Simulation summary

pair of neutral Os and Ir atoms in vacuum, lowest electronic state found, relative to the separate atoms
functional: scalar-relativistic LDA
remark: not checked against measurements
interatomic potential at 0.45 Å: 7664.1 eV
interatomic potential at 0.5 Å: 5365.1 eV
interatomic potential at 0.6 Å: 2719.0 eV
interatomic potential at 0.7 Å: 1488.5 eV
interatomic potential at 0.8 Å: 848.9 eV
interatomic potential at 0.9 Å: 496.3 eV

amorphous ternary oxide containing gallium and zinc in a mole ratio of 5 to 1, Ga atom (bonded to 4 O at 1.82 to 1.88 Å) (the lower in coupling of 2 such), defect-free, quenched sample 3
functional: LAK on r2SCAN geometries
remark: such values missed their lab check; a learned potential made the glass
C_Q(⁷¹Ga): -20.5 MHz

Mg-doped Pbcn Hf$_{0.75}$Zr$_{0.25}$O$_{2}$ (6.25 cat.% Mg) with compensating O vacancies on 3.12% of O sites, stress-free, one quasi-random Hf23Zr7Mg2O62 cell
functional: r2SCAN+rVV10
cell volume per cation: 36.24 Å³

aq. reaction producing CH$_{3}$COOH + SiF$_{2}$(OH)(OGeH$_{3}$) from CH$_{3}$C(O)OOH + SiF$_{2}$(OH)(GeH$_{3}$), undissociated molecules at 1 mol/L in pure water, no explicit solvent
functional: ωB97M-V/SMD//B3LYP-D4
remark: checked against only a few measurements
free-energy change ΔG from reactants to products at 25 °C: -474.9 kJ mol⁻¹
change in electronic energy on reaction: -480.4 kJ mol⁻¹